Calculated properties

tetragonal V3Ti in No. 123, fixed TiNb3 cell by DFT-PBEsol -> DOS within ~0.2 eV of EF 2.278 states/eV per atom, average Fermi velocity 2.426 10⁵ m/s, spin polarisation near the Fermi level -3.11 %, maximum spin magnetic moment on a single atom 0.653 μB
trigonal VRuZr2N4 in No. 156 by MS-B86bl -> DOS within ~0.2 eV of EF 0.563 states/eV per atom